{"compound": "Ga₈Al", "space_group": "P1̄", "method": "DFT-r2SCAN", "remark": "metallic, and in good metals electrons carry most of the heat", "ratio of bulk modulus to shear modulus": 3.22, "longitudinal acoustic velocity [km s⁻¹]": 3.81, "shear wave velocity [km s⁻¹]": 1.78, "Debye sound velocity v_D [km s⁻¹]": 2.01, "Debye temperature (Θ_D) [K]": 228, "theoretical minimum κ_L [W/m·K]": 0.60}
{"compound": "ScNi₂Si₂", "space_group": "P4/nmm", "method": "DFT-r2SCAN", "remark": "metallic, and in good metals electrons carry most of the heat", "ratio of bulk modulus to shear modulus": 2.50, "longitudinal acoustic velocity [km s⁻¹]": 6.80, "shear wave velocity [km s⁻¹]": 3.47, "Debye sound velocity v_D [km s⁻¹]": 3.89, "Debye temperature (Θ_D) [K]": 485, "theoretical minimum κ_L [W/m·K]": 1.3}